Computed values

At the r2SCAN meta-GGA level, boron interstitial in amorphous TaB2 (relaxed from the largest voids, mean over sites) (remark: a learned potential made the glass) shows a net Bader charge on B at the saddle point of the lowest-barrier jump of -0.43 e, a volume enclosed by the zero-flux surfaces around B at the lowest-barrier hop's saddle point of 8.2 Å³, a B magnetic moment at the saddle point of the easiest hop of 0 μ_B and a nearest-neighbour distance of B at the saddle point of the lowest-barrier hop of 1.67 Å.